Computed values

[r2SCAN] monoclinic Mg4Mn5(AsO4)6 (space group P2_1/c), element: Mg: average magnesium binding energy E_b = 5.89 eV atom⁻¹, average voltage for complete magnesium deintercalation = 2.94 V, ΔV/V_0 on Mg insertion (V_0 = volume of the Mg-free host) = 14.1 %, energy above competing phases after complete Mg removal = 86 meV/atom, average voltage for full Mg extraction = 2.94 V